We ran PBEsol on TiV2 [Cmmm, No. 65] and found that its elastic-constant Debye temperature T_D is 396.6 K.
When Sr6STeSe4 [C2/m] (on the lattice of Ba6STeSe4) is calculated with PBEsol (remark: without LO-TO splitting), the highest Γ-point phonon frequency is 157 1/cm.
When Cs6OTe2 [P-3m1, No. 164] is calculated with r2SCAN, the formation energy from the elements is -1.2 eV atom⁻¹.
We ran HISS+SOC on AlBNP [Pmm2] and found that its average volume per atom is 11 Å3/atom.
When ordered Sc0.5Al0.5N [P4/nmm, No. 129] is calculated with r2SCAN, the length of lattice vector a is 3.081 Å, the cell parameter along the c axis is 8.440 Å, the ρ_calc is 4.143 g/cm³ and the mean nearest-neighbour distance is 2.007 Å.
When CuLaS3Sn [P21/m, No. 11] (ε_biax = -1% in the (001) plane) is calculated with PBEsol, the length of lattice vector a is 3.995 Å, the b lattice parameter is 10.67 Å, the cell parameter along the c axis is 6.656 Å, the ρ_calc is 5.121 g/cm³, the mean nearest-neighbour distance is 2.467 Å and the shortest Cu–neighbor distance in the first coordination shell is 2.309 Å.
When Ca3O5Si [P-43m, No. 215] is calculated with MACE-MPA-0+D3(BJ) (machine-learned potential), the incompressibility is 110 GPa.
When AsCa2Rh3 [R-3m, No. 166] (ε_biax = +1% in the (0001) plane) is calculated with PET-OMAD-S (machine-learned potential), the lowest zone-center optical phonon frequency (negative if imaginary) is 96.05 1/cm.
We ran HSE06 on HfPtS8Sn2 [C2/m, No. 12] and found that its lowest zone-center optical phonon frequency (negative if imaginary) is -25.49 1/cm.
When Ga3GdO6 [R3, No. 146] (under uniaxial strain of +2.4% in the [0001] direction, other dimensions fixed) is calculated with PBEsol+SOC, the magnetic moment is 0.7 μB per atom.
We ran r2SCAN on ScZn2 [P-62m, No. 189] and found that its density of electronic states g(E) within roughly 0.2 eV on either side of the Fermi level is 0.429 states/eV per atom.
We ran HSE06 on GaIn3P2Sb2 [Cm, No. 8] (at 3 GPa) and found that its theoretical electronic band gap is 0.5 eV.